First-principles data

Compound & Case & Method & Remark & Shortest distance from the molecule's H to the surface's Ru [Å] & Height of the precursor's Hf above the undisturbed layer's top heavy atom [Å] & Net Bader charge of the adsorbed molecule [e] \\
\hline
clean (0001) surface of ruthenium & (cyclopentadienyl)tris(dimethylamido)hafnium adsorbed on a full inhibitor layer of (dimethylamino)dimethyl(octyl)silane (bound by SiMe2(nOct)(NMe2) → SiC12H28N* + ½ H2; 1.9 per nm²), less one molecule per cell,, 1.57 nm² cell & r²SCAN+rVV10 & a better pose may have been missed; the inhibitors move aside, over an unknown barrier; the reference layer relaxed to a lower form & 2.38 & 0.4 & 0.00 \\